Simulation summary

Crystal; Space group; System; Method; Remark; Result; expt.
AsLiSn(10-11); R-3m; 14.4 Å film; HSE03; -; ionization potential 3.77 eV; -
ScTi2PtN; I4/mcm; -; PET-OMAD-S (machine-learned potential); -; "elastic stiffness constant C44 97.25 GPa; νH 0.270; longitudinal sound speed in the polycrystalline material 6.066 km s⁻¹; transverse wave speed cT in a polycrystalline solid 3.408 km s⁻¹; Debye characteristic temperature from elastic data 467.4 K"; -
Ti4GaGeN2; P-6m2; Zn substituting for Ga, 1 in 4; rev-vdW-DF2; doubtful: it includes the strain energy of another functional's geometry; substitution energy 0.63 eV; -
AlGa2In3Sb6; P31m; -; r2SCAN; -; enthalpy of formation -0.21 eV atom⁻¹; -
ordered Mg0.75Zn0.25O; C2/m; neutral oxygen vacancy (VO) (site 3 of 4), 32-atom cell; HSE06; -; "calculated largest Eg near the Fermi energy 2.102 eV; calculated electronic gap between occupied and empty levels 2.102 eV"; -
NbPd4; I4/m; neutral niobium vacancy (VNb), 40-atom cell, Nb-rich; PBEsol; -; formation energy E_f 3.43 eV; -
ordered Cd0.8Zn0.2Se0.2Te0.8; Cm; neutral cadmium vacancy (VCd) (site 3 of 4), 30-atom cell; r2SCAN; -; "average displacement of first-nearest-neighbor atoms away from the defect site -0.250 Å; maximum host-atom displacement Δr_max 0.306 Å"; -
Mg2SiO4; Cmc21; Co substituting for Mg (6-fold site), 5% Co; HSE06; -; "calculated largest Eg near the Fermi energy 4.733 eV; calculated electronic gap between occupied and empty levels 4.733 eV; total spin magnetic moment of the cell 3 μ_B; largest single-site spin moment (m_max) 2.638 μ_B"; undoped Mg2SiO4 (forsterite, Pnma): band gap 7.8 eV
LaY5Ir2O14; C2/m; -; r²SCAN+rVV10; -; "average DOS within approximately ±0.4 eV of the Fermi level 0.220 states/eV per atom; spin polarization around the Fermi energy -80.79 %; largest single-site spin moment (m_max) 1.040 μ_B"; -
CdSn2S3; Imm2; sheet, 1 layer; mBEEF; doubtful: it includes the strain energy of another functional's geometry; enthalpy of formation -0.42 eV atom⁻¹; -
PdPt3Si4Zr2; P-4m2; neutral zirconium self-interstitial (Zr_i), 40-atom cell; r²SCAN+rVV10; -; average DOS within approximately ±0.4 eV of the Fermi level 0.395 states/eV per atom; -
MgSc4Se8Y; R3m; chlorine atom occupying a selenium lattice site (ClSe) (next to 1 Mg and 3 Sc), 1 in 16; LDA; -; average DOS within approximately ±0.4 eV of the Fermi level 0.562 states/eV per atom; -
ordered CuAl0.5Ga0.5Br4; C2; -; HSE06; -; median of the optical transition energies 9.244 eV; -
HfS8TaZr2; C2/m; phosphorus atom occupying a sulfur lattice site (PS) (site 3 of 4), 1 in 16; HSE06+D3(BJ); -; substitution energy 2.69 eV; -
CuPbS3Y; Pnma; antimony atom occupying a lead lattice site (SbPb), 1 in 8; PET-OMat-S (machine-learned potential); doubtful: the cells may differ in a second way, such as a distortion that only some of them made, so their differences needn't come from the stated change; substitution energy 1.66 eV; -
Ba2MgO6Pt; Fm-3m; zinc atom occupying a magnesium lattice site (ZnMg), 1 in 4; PBEsol; -; average DOS within approximately ±0.4 eV of the Fermi level 0.630 states/eV per atom; -
CuTi4Zn(110); P4/mmm; 4.1 Å film; r2SCAN; -; work function Φ 4.09 eV; -
Y5S7; C2/m; neutral S interstitial, 36-atom cell, S-rich; r²SCAN+rVV10; -; formation energy E_f -0.81 eV; -
AsCrMoP3; Cm; -; LDA; doubtful: it includes the strain energy of another functional's geometry; enthalpy of formation -0.43 eV atom⁻¹; -
SrCuO6I; P312; -; SevenNet-l3i5 (machine-learned potential); -; K0 82 GPa; -
CoAg3Cu2; C2/m; -; r2SCAN; -; enthalpy of formation 0.20 eV atom⁻¹; -
MgCdPt4Ga2; Cmmm; -; r2SCAN; -; Cd–neighbour distance averaged over the 12 closest atoms 2.811 Å; -
CrIr5V4(101); P4/mmm; 10.7 Å film; HSE06; -; calculated band gap 0.00 eV; -
Ni5PdSi3; Amm2; -; r2SCAN; -; K0 183 GPa; -